| Formula | System | Method | Remark | Result |
|---|---|---|---|---|
| orthorhombic CuSe$_2$(001) on top of orthorhombic InVO$_4$(011) | - | r2SCAN+rVV10 with HSE06 band edges | this method failed a lab check: a barrier's change between two metals on one substrate | n-type Schottky barrier height 1.44 eV; p-type Schottky barrier height 3.21 eV |
| rhombohedral RbNdSe$_2$(10$\bar{1}$1) with a monoclinic NbAs$_2$(20$\bar{1}$) overlayer | - | r2SCAN+rVV10 | this method failed a lab check: work of separation | work of separation 0.62 J/m^2 |
| amorphous Hf0.9Sc0.1O1.67N0.19 on GaN | - | r²SCAN | a learned potential made the glass | mass density of the insulator 8.614 g/cm³; relative permittivity of the insulating film at optical frequencies 4.383 |
| crystalline MoTaN$_2$/a-ZrO$_2$ interface, with 4.5 O/nm² at the interface | - | r2SCAN with HSE06 band edges | a learned potential made the glass; doubtful | p-type Schottky barrier height 3.351 eV |
| cubic CoSi(110) on top of orthorhombic Ca$_2$Ge(011) | - | r2SCAN+rVV10 with HSE06 band edges | this method failed a lab check: a barrier's change between two metals on one substrate | n-type Schottky barrier height 0.71 eV; p-type Schottky barrier height -0.02 eV |
| cubic Co$_2$FeGa(100) with a tetragonal TiAl(110) overlayer | - | r2SCAN+rVV10 | - | work of separation 5.85 J/m^2; closest atomic contact across the interface 2.45 Å; work function of TiAl minus that of Co$_2$FeGa -0.07 eV |
| C2/m Lu2Si2O7(110) on P63/mmc LaSeF(10-10) | - | r2SCAN+rVV10 | - | work of separation 0.87 J/m^2; closest atomic contact across the interface 2.09 Å; interfacial dipole energy 0.42 eV |
| tungsten substitution for titanium at the TiN(001)/In$_{0.5}$Ga$_{0.5}$As(001) interface | 1.44×10¹⁴ per cm² | r²SCAN | the Fermi level reaches a band edge; an idealized interface; this method failed its lab check on Si and Ge | electron SBH -0.37 eV; Schottky barrier height for holes 0.66 eV |
| CuPd(110) coating on ZnWO$_4$(010) (wolframite structure) | - | r2SCAN+rVV10 with HSE06 band edges | - | n-type Schottky barrier height 0.97 eV |
| 3C-SiC(100) covered by ScNi$_2$ | - | r2SCAN with HSE06 band edges | this method failed its lab check | n-type Schottky barrier height 0.75 eV; p-type Schottky barrier height 1.47 eV |
| cubic CaF$_2$(111) with a tetragonal CuAl$_2$(211) overlayer | - | r2SCAN+rVV10 | - | closest atomic contact across the interface 1.86 Å; interfacial dipole energy 1.48 eV |
| 1L-In2Se3-tet/1L-GeS | - | r2SCAN+rVV10 with HSE06 band edges | this method failed a lab check: barrier for holes | valence band step from In$_2$Se$_3$-tet to GeS 0.017 eV |